Compound & Symmetry & Theory & Colour CIELAB (L*) & Colour CIELAB (a*) & Colour CIELAB (b*) & Colour CIELAB (C*) \\
\hline
NiPd2Sc3Sn3 & P-62m, #189 & r2SCAN meta-GGA & 76 & -2 & 1 & 3 \\
InNTi2 & R-3m, #166 & r2SCAN meta-GGA & 79 & -4 & 2 & 4 \\
AuGa3Sr & I4mm, #107 & r2SCAN meta-GGA & 81 & 3 & 7 & 8 \\
Ca2IrPt3Sn4 & P-4m2 & r2SCAN meta-GGA & 82 & -3 & 19 & 19 \\
Co7Pd & Fm-3m, #225 & r2SCAN meta-GGA & 82 & 2 & -2 & 3 \\
NiPt2Sc & I4/mmm, #139 & r2SCAN meta-GGA & 79 & -2 & 1 & 2 \\
IrMg3Ru2Sn3 & P-62m, #189 & r2SCAN meta-GGA & 73 & 3 & 10 & 11 \\
IrMnNbNi & Pmmm, #47 & r2SCAN meta-GGA & 83 & 0.00 & 0.00 & 0.00 \\
AgBaGe2 & Cmcm, #63 & r2SCAN meta-GGA & 72 & 2 & 1 & 2 \\
MgNi2Zn & I4/mmm & r2SCAN meta-GGA & 80 & -1 & 17 & 17 \\
Hf3MoB4 & Pm & r2SCAN meta-GGA & 75 & -1 & 2 & 2 \\
Ge2NbSb2Ti & P4mm, #99 & r2SCAN meta-GGA & 78 & -2 & -2 & 3 \\